Calculated properties

formula, symmetry, case, expt., method, remark, work function [eV]
211 MAX phase Ta2AlC, -, "(10-10) slab, slab thickness = 10.6 Å", -, GGA-PBEsol, -, 4.22
Ti3InN, #12, "(1 0 0) slab, slab thickness = 17.7 Å", -, r2SCAN meta-GGA, -, 3.91
RhAl3, #194, "(11-20) slab, slab thickness = 4.3 Å", -, GGA-PBEsol, -, 4.65
Ti3MoCo2, -, "(101) thin film, around 9 Å thick, {310} surface in the parent cubic setting", -, DFT-LDA, -, 3.75
La5AgIn4, #123, "(1 1 0) slab, slab thickness = 7.8 Å", -, GGA-PBEsol, -, 3.12
Y5TeSe5, #12, "(0 1 0) slab, slab thickness = 8.6 Å", -, DFT-LDA, -, 3.35
Mg2ZrIr3, Cmmm, "(010) surface, 13.4 Å film", -, DFT-LDA, -, 4.71
ZrTiGe, #139, "(0 0 1) slab, slab thickness = 7.4 Å", -, HSE06 hybrid DFT, -, 3.22
ordered Hf0.2Zr0.8C, #139, "(1 1 0) slab, slab thickness = 7.0 Å", -, HSE06 hybrid DFT, -, 3.79
Sb5Se8, #216, "(0 0 1) slab, slab thickness = 5.8 Å", -, r2SCAN+D4+SOC, -, 4.76
Hf2Sn, I4/mmm, "(001) surface, 19.2 Å film", -, mBEEF, -, 3.90
Zr4PtCu, -, "(100) thin film, ~10 Å thick, outermost Zr replaced by Hf", -, GGA-PBEsol, -, 3.54
HfIrIn, P-62m, "(10-10) surface, 22.1 Å film", -, HSEsol, -, 4.31
Sc2Mn2CSi2, #139, "(1 0 0) slab, slab thickness = 5.7 Å", -, HSE06 hybrid DFT, doubtful, 3.83
rock salt ThN, -, "(0 0 1) slab, slab thickness = 12.8 Å", ThN (Fm-3m): work function 3.1 eV, HSE06 hybrid DFT, -, 1.71
VPd3, #221, "(1 1 1) slab, slab thickness = 4.4 Å", -, DFT-LDA, doubtful, 5.33
RhNiCu4, P4/mmm, "(110) surface, 5.4 Å film", -, mBEEF, doubtful, 4.75
ordered PbS0.6Se0.2Te0.2, #44, "(1 0 0) slab, slab thickness = 6.4 Å", -, r2SCAN meta-GGA, -, 4.34
PtNi2Sn4, R-3m, "(0001) surface, 8.9 Å film", -, r2SCAN meta-GGA, -, 3.93
TaS2, -, "Bi substituting for S in a sheet, 1 in 24", -, DFT-LDA, doubtful, 5.23
LaSc2Ga4, Immm, "(100) surface, 8.1 Å film", -, SG4, -, 3.55
TaFe4Al3, #123, "(1 1 0) slab, slab thickness = 4.1 Å", -, GGA-PBEsol, -, 4.53
W2NiP3, C2/m, "(100) surface, 12.1 Å film", -, r2SCAN+SOC, -, 4.66
PdAu2Sn6, #12, "(1 0 0) slab, slab thickness = 5.0 Å", -, vdW-DF-cx, -, 4.25
YAuCuIn, #216, "(1 1 0) slab, slab thickness = 7.1 Å", -, r2SCAN+SOC, -, 3.82
La5FeAg2, Pbam, "(010) surface, 6.1 Å film", -, AM05, -, 2.46
Rh2Cu2Zn3, R-3m, "(0001) surface, 18.1 Å film", -, r2SCAN+SOC, -, 4.60
Ir8Pd, #139, "(0 0 1) slab, slab thickness = 3.8 Å", -, GGA-PBEsol, -, 5.76
InGa3Se4, -, "neutral Ga vacancy (site 1 of 3) in a sheet, 32-atom cell", -, GGA-PBEsol, doubtful, 5.67
MnBiO4, #141, "(1 1 0) slab, slab thickness = 7.7 Å", -, HISS, -, 7.30
Zr3Ta2C5, #12, "(1 0 0) slab, slab thickness = 18.7 Å", -, HSEsol, -, 4.75
RuZn2Si, -, "(10-10) thin film, ~10 Å thick, indexed on the ordered crystal's axes, outermost Ru replaced by Fe", -, HSE06 hybrid DFT, doubtful: the result may owe much to the strain of another method's geometry, 3.71